Calculated properties

| crystal | space group | theory | B$_{0}$ [GPa] | observed |
|---|---|---|---|---|
| Li2BaSrAs2 | P-3m1 | SevenNet-l3i5 (machine-learned potential) | 36 | - |
| AgAl$_{5}$Ti | P4/mmm, tetragonal | PBEsol | 98 | - |
| CAS2 | P$\bar{3}$, trigonal | MACE-MPA-0 (machine-learned potential) | 94 | CaAl2Si2O8 (anorthite, P-1): bulk modulus 84.2 GPa (single crystal, 298 K, adiabatic) |
| NiAuTe | P4/nmm | PBEsol | 113 | - |
| BiCs$_{2}$LaTe$_{4}$ | P2/m, monoclinic | PBEsol | 27 | - |
| BaBr$_{6}$Ca$_{2}$ | P$\bar{3}$1m, trigonal | PBEsol | 21 | - |
| Hf$_{2}$O$_{8}$RuTi | Cmmm, orthorhombic | MACE-MPA-0 (machine-learned potential) | 202 | - |
| CuTa | P$\bar{6}$m2, hexagonal | HSE12s+SOC | 152 | - |
| V4NbB4 | I4/m | PBEsol | 214 | - |
| Ag$_{2}$BeI$_{4}$ | I$\bar{4}$2m, tetragonal | PBEsol | 18 | - |
| IrSiZr | Pnma, orthorhombic | PET-OMAD-S (machine-learned potential) | 193 | - |
| AlAsGa$_{3}$P$_{2}$Sb | Pmm2, orthorhombic | PBEsol | 72 | - |
| Al$_{4}$CuIr$_{2}$ | R$\bar{3}$m, rhombohedral | PBEsol | 171 | - |
| InAl3AsSb3 | Pm | PBEsol | 54 | - |
| BaCa$_{2}$Zn$_{2}$ | Cmmm, orthorhombic | HSE06 | 21 | - |
| Cd2ZnS2Te | P3m1 | PET-OMAD-S (machine-learned potential) | 53 | - |